Compound	Symmetry	Case	Functional	Remark	Result
VZrSb	#139	-	rSCAN	-	energy of formation -0.54 eV/atom
CuMn7O8	#123	-	MACE-MPA-0 (machine-learned potential)	not the ground state	lowest optical phonon at the zone centre (negative if imaginary) 76.65 cm⁻¹
HfPdMnGa	F-43m	-	SCAN	doubtful: it includes the strain energy of another functional's geometry	energy of formation -0.42 eV/atom
Na2ZnBr2I2	P1	-	r2SCAN	-	bulk modulus 8 GPa
MnCrHf2	#225	-2% uniaxial strain parallel to [111]	HSE06	-	calculated band gap 0.00 eV
Co3Pd	#194	120-degree spin ordering	LDA	-	density of states within about 0.2 eV of the Fermi level 2.750 states/eV per atom; largest spin moment on one atom 1.006 μB; energy relative to the parallel start 336.1 meV per Co atom
BiIn2Te	#123	-	HISS	-	density of states within about 0.2 eV of the Fermi level 0.295 states/eV per atom; mean Fermi velocity 11.47 10⁵ m/s
Cu4Ag3Pt	#25	under biaxial strain of +1.5% in the (010) plane	AM05	-	density of states within about 0.2 eV of the Fermi level 0.244 states/eV per atom
CuAu7	#69	-	r2SCAN	-	elastic Debye temperature 134.1 K
VGe2	P6222	+3.6% biaxial strain in the (11-20) plane, other dimensions held	r2SCAN	-	density of states within about 0.2 eV of the Fermi level 0.643 states/eV per atom; energy relative to the unstrained cell 40.27 meV/atom; mean in-plane stress, positive in tension 11.54 GPa
InSeCl7	P1	at 4 GPa	GLLB-SC	-	calculated smallest direct gap 4.902 eV
alpha-tantalum hemicarbide	#164	applied [1-100]–[0001] shear of +1.12%	LDA	doubtful	mean Fermi velocity 3.993 10⁵ m/s
CrV2TaN4	#160	in the TaNb2CrN4 lattice	r2SCAN	-	net moment 0.80 μB/atom
magnesium orthovanadate	#166	-	HSE06	-	energy of formation -2.58 eV/atom
ordered In0.25Ga0.75P0.5Sb0.5	#35	+3% uniaxial strain parallel to [100]	B3PW91	-	calculated band gap 0.86 eV
Ga4N2AsSb	#25	-	r2SCAN	-	energy of formation -0.05 eV/atom